Simulation summary

Si5C3Ge2 (I-4m2, tetragonal), -1.6% biaxial strain in the (001) plane
functional: r²SCAN
density of states within about 0.2 eV of the Fermi energy: 0.158 states/eV per atom
⟨σ_∥⟩ (tension positive): -2.672 GPa

Nb3Ta2HfC6 (P4mm, tetragonal)
functional: PBEsol
c33: 726.3 GPa
c44: 184.2 GPa
ν_VRH: 0.212
polycrystalline longitudinal elastic wave velocity v_l: 7.463 km/s
transverse elastic wave velocity in the polycrystal: 4.512 km/s
Debye temperature from elastic constants: 664.3 K

Ca2SSe (R-3m, rhombohedral), +0.75% biaxial strain in the (0001) plane
functional: PBEsol
remark: without LO-TO splitting
ω_max(Γ): 262 cm⁻¹

Ca6Se3TeS2 (C2/m, monoclinic)
functional: HLE16
direction-averaged hole mass m_h (harmonic mean): 0.662 m₀

Al2CoTi (Cmmm, orthorhombic)
functional: rev-vdW-DF2
calculated band gap E_g: 0.00 eV

InNaRb2I4 (P2/m, monoclinic)
functional: GW (G₀W₀@r2SCAN)
calculated band gap E_g: 4.58 eV

CuAg3 (I4/mmm, tetragonal)
functional: PET-OMat-S (machine-learned potential)
polycrystalline shear modulus in the Voigt-Reuss-Hill approximation: 18.31 GPa
Young's modulus E in the Hill approximation: 51.63 GPa
c11: 103.2 GPa
c12: 96.34 GPa
c13: 87.13 GPa
c33: 112.0 GPa

SnCuNiRh (F-43m, cubic)
functional: r²SCAN
formation energy from the elements: -0.20 eV atom⁻¹

HfScPdAu3 (Imm2)
functional: r²SCAN
density of states within about 0.4 eV of the Fermi energy: 0.319 states/eV per atom
Γ-point frequency of the computational cell's topmost phonon branch: 231.2 cm⁻¹
ΔE_mix vs. P4mm Sc2PdAu3 and P4mm Hf2PdAu3: -20.00 meV per atom

AlNi2Mo (P63/mmc, hexagonal)
functional: r²SCAN
remark: doubtful
basal-plane resistivity due to electron-phonon scattering at room temperature: 207.6 micro-ohm cm
phonon-limited resistivity along the c axis at room temperature: 119.8 micro-ohm cm
EPC constant λ: 0.658
electronic MFP λ_e (T = 300 K): 1.145 nm

MnEuSbF (Pmmn, orthorhombic), at 4.5 GPa
functional: SOGGA11-X
calculated band gap E_g: 2.78 eV

Rb (I4/mmm, tetragonal)
functional: PBEsol
density of states within about 0.2 eV of the Fermi energy: 0.890 states/eV per atom
mean Fermi speed: 7.334 10⁵ m/s
polycrystalline shear modulus in the Voigt-Reuss-Hill approximation: 0.96 GPa
Young's modulus E in the Hill approximation: 2.61 GPa
energy relative to the body-centred cubic (bcc) structure: -0.22 meV per atom
ν_VRH: 0.355
observed: Rb (bcc, Im-3m): shear modulus = 0.91 GPa (298 K, annealed), Young's modulus = 2.35 GPa (298 K), Poisson's ratio = 0.3

Pb2ZnCdSb4 (I-4, tetragonal)
functional: SevenNet-l3i5 (machine-learned potential)
remark: without LO-TO splitting
ω_max(Γ): 164 cm⁻¹

Zn3MgSe4 (R3m, rhombohedral)
functional: r2SCAN+D3(BJ)
calculated minimum vertical band gap: 2.100 eV

scheelite-type LuAsO4, on the lattice of LuVO4
functional: HSE06+BSE
remark: doubtful
binding energy of the lowest Q = 0 exciton: 0.636 eV
optical gap (lowest bright exciton): 5.150 eV
refractive index at 589 nm including excitonic effects: 1.970

AuAlS2 (P63/mmc)
functional: WC
direction-averaged hole mass m_h (harmonic mean): 0.619 m₀

AuKS2 (P4/mbm, tetragonal)
functional: PBEsol
direction-averaged hole mass m_h (harmonic mean): 2.150 m₀
polycrystalline shear modulus in the Voigt-Reuss-Hill approximation: 13.10 GPa
Young's modulus E in the Hill approximation: 33.90 GPa
c11: 37.22 GPa
c12: 14.88 GPa

zincblende GaSb, +2% biaxial strain in the (001) plane
functional: r²SCAN
direction-averaged lattice contribution to the thermal conductivity at room temperature: 33.63 W/(m·K)
κ_lat ⊥ c at room temperature: 33.83 W/(m·K)
c-axis κ_lat at room temperature: 33.22 W/(m·K)
κ_l,avg (300 K, no isotope scattering): 34.42 W/(m·K)
observed: unstrained GaSb (cubic, F-43m): thermal conductivity = 0.35 W/(cm K) (298 K); unstrained GaSb (zincblende, F-43m): thermal conductivity = 0.33 W/(cm K), or 33 W/(m K), thermal conductivity = 0.35 W/(cm K) (300 K)

GaAl (P-6m2, hexagonal), on the lattice of MgGa
functional: PBEsol
calculated band gap E_g: 0.00 eV

PbAlO3 (P-31m, trigonal), +1% uniaxial strain along [11-20]
functional: HSE12
calculated minimum vertical band gap: 1.778 eV

Sc2LiNaSe4 (I-4, tetragonal)
functional: PBEsol
remark: without LO-TO splitting
ω_max(Γ): 289 cm⁻¹

SiSe (Cmc21, orthorhombic)
functional: HSE06
calculated band gap E_g: 1.07 eV

K5AuBi2 (R-3m)
functional: r²SCAN
formation energy from the elements: -0.53 eV atom⁻¹

LiH3S2 (C2/m, monoclinic)
functional: r²SCAN
remark: doubtful: it includes the strain energy of another functional's geometry
formation energy from the elements: -0.50 eV atom⁻¹